{"formula": "anatase-type zirconia", "sg": "No. 141", "xc": "r2SCAN", "remark": "doubtful", "hole eff. mass (directional harmonic avg.) [m_e]": 1.202}
{"formula": "Hf₄Pt₃NiGe₄", "sg": "No. 160", "case": "at the lattice parameters of Ti₄Pt₃NiGe₄", "xc": "PBEsol", "hole eff. mass (directional harmonic avg.) [m_e]": 0.715}
{"formula": "ordered Ge₀.₅Sn₂.₅N₄", "sg": "No. 216", "case": "uniaxial strain ∥ [001]: +3%", "xc": "LDA", "remark": "doubtful", "hole eff. mass (directional harmonic avg.) [m_e]": 0.763}
{"formula": "ordered Cd₀.₂₅Zn₀.₇₅Se", "sg": "No. 8", "case": "pressure: 12 GPa", "xc": "GLLB-SC", "hole eff. mass (directional harmonic avg.) [m_e]": 0.361}
{"formula": "Sr₂HfSnO₆", "sg": "No. 123", "xc": "PBEsol", "remark": "doubtful", "hole eff. mass (directional harmonic avg.) [m_e]": 1.270}
{"formula": "In₃Ga₃P₄As₂", "sg": "No. 8", "xc": "PBE", "remark": "doubtful: the gap is so narrow that the bands may be inverted", "hole eff. mass (directional harmonic avg.) [m_e]": 0.078}
{"formula": "CsBaClBr2", "sg": "P4/mmm", "xc": "LDA", "remark": "doubtful", "hole eff. mass (directional harmonic avg.) [m_e]": 1.874}
{"formula": "ordered In₀.₂₅Ga₀.₅Al₀.₂₅As", "sg": "No. 115", "xc": "PBEsol", "hole eff. mass (directional harmonic avg.) [m_e]": 0.074}
{"formula": "ordered Ge₁.₅Si₁.₅N₄", "sg": "No. 166", "xc": "PBE", "hole eff. mass (directional harmonic avg.) [m_e]": 0.652}
{"formula": "rock-salt sodium bromide", "case": "under biaxial strain of -1.2% in the (001) plane", "xc": "LAK", "hole eff. mass (directional harmonic avg.) [m_e]": 1.014, "strain energy [meV atom⁻¹]": 1.757, "direction-averaged in-plane stress σip (positive for tension) [GPa]": -0.859}
{"formula": "zinc tetraphosphide", "sg": "No. 92", "case": "ε = +2.4% along [100], all other strain components zero", "xc": "PBEsol", "hole eff. mass (directional harmonic avg.) [m_e]": 0.502, "strain energy [meV atom⁻¹]": 3.443, "uniaxial stress (tension positive) [GPa]": 2.760}
{"formula": "orthorhombic lanthanum dititanate", "sg": "No. 36", "xc": "PBEsol", "remark": "doubtful", "hole eff. mass (directional harmonic avg.) [m_e]": 3.790}
{"formula": "InAl3P4", "sg": "Pm", "case": "at 0.5 GPa", "xc": "PBEsol", "hole eff. mass (directional harmonic avg.) [m_e]": 0.368}
{"formula": "Hf₂ZrS₆", "case": "two-dimensional (2D) nanosheet, ε_biax = -2% in plane", "xc": "PBE", "hole eff. mass (directional harmonic avg.) [m_e]": 0.238}
{"formula": "ordered AlTe₀.₅Se₀.₅", "sg": "No. 160", "xc": "LDA", "hole eff. mass (directional harmonic avg.) [m_e]": 0.297}
{"formula": "Al₃Sb₂As", "sg": "No. 156", "xc": "PBEsol", "remark": "doubtful: the gap is so narrow that the bands may be inverted", "hole eff. mass (directional harmonic avg.) [m_e]": 0.155}